Computed values

When orthorhombic lanthanum telluride LaTe3 [Cmcm] is calculated with PBE+D3(BJ), the E_f is -1.11 eV atom⁻¹.